BaMgS2O8 (space group R-3, rhombohedral) / r2SCAN+D3(BJ)-ATM / harmonic mean of the directional hole effective masses 2.867 m₀
CsInBr2 (space group R-3m, rhombohedral) / GGA-PBEsol (remark: doubtful) / harmonic mean of the directional hole effective masses 1.323 m₀
CaLa2SnO6 (space group R3) / r2SCAN+rVV10 / harmonic mean of the directional hole effective masses 1.437 m₀
LaScO2Te (space group I4mm, tetragonal) / LDA (VWN) / harmonic mean of the directional hole effective masses 0.475 m₀
BeCN2 (space group I-4m2, tetragonal) / WC (remark: doubtful) / harmonic mean of the directional hole effective masses 0.754 m₀
La2InFeO6 (space group R-3, rhombohedral) / r2SCAN+rVV10 (remark: not the ground state; doubtful) / harmonic mean of the directional hole effective masses 1.010 m₀
Na2HgSiSSe3 (space group Cm, monoclinic) / GGA-PBEsol (remark: doubtful) / harmonic mean of the directional hole effective masses 0.880 m₀
Mg2Cd2ZnSe5 (space group Imm2, orthorhombic) / GGA-PBEsol / harmonic mean of the directional hole effective masses 0.643 m₀ / G_VRH 16.90 GPa / VRH Young's modulus 45.72 GPa / Poisson's ratio (Voigt–Reuss–Hill average) 0.353 / longitudinal sound velocity vl (polycrystalline) 3.990 km/s